DFT results

β-Bi2Pd
functional: r²SCAN+rVV10
average Bader volume of Pd: 19.0 Å^3
average Bader volume of Bi: 27.4 Å^3

Zn4Au3MgLa2 (space group P-4m2)
functional: r2SCAN
unscreened Drude plasma frequency ħω_p: 5.09 eV
minimum unscreened ħω_p over polarizations: 4.05 eV
first (lowest) plasmon energy: 11.44 eV
plasmonic figure of merit −ε′/ε″ at 633 nm: 0.63
solar absorptance of an opaque sample: 33 %
visible transmittance T_vis at a film thickness of 10 nm: 34 %

GaCuPt (space group P3m1)
functional: r2SCAN
formation enthalpy: -0.37 eV atom⁻¹

La2YAs3 (space group P-3m1)
functional: r²SCAN+rVV10
elastic stiffness constant C11: 135 GPa
elastic stiffness constant C12: 38.4 GPa
elastic stiffness constant C13: 51.8 GPa
elastic stiffness constant C33: 124 GPa
elastic stiffness constant C44: 61.8 GPa
elastic stiffness constant C14: 18.5 GPa

Ga9Ni2La (space group P6/mmm)
functional: r2SCAN
remark: elastically unstable
volumetric mass density: 7.09 g cm⁻³

Ca2RuSn2 (space group C2/m), 119Sn Mössbauer spectrum
functional: r2SCAN
mean IS (vs. CaSnO3 or SnO2): 1.87 mm/s

SnIn2Lu (space group P4/mmm)
functional: r2SCAN
occupation n_5d per Lu atom: 2.4
band center ε_5d − EF of occupied Lu states: -2.80 eV
occupation n_4f per Lu atom: 14
band center ε_4f − EF of occupied Lu states: -5.77 eV
occupation n_5s per In atom: 1.1
band center ε_5s − EF of occupied In states: -5.55 eV

Nb4VRh5 (space group P4/mmm)
functional: r2SCAN
remark: metallic, and in good metals electrons carry most of the heat
bulk/shear modulus ratio: 2.70
longitudinal speed of sound: 5.89 km/s
shear-wave speed cs: 2.93 km/s
Debye-averaged speed of sound: 3.29 km/s
ΘD: 395 K
amorphous limit of the lattice thermal conductivity: 1.1 W/m-K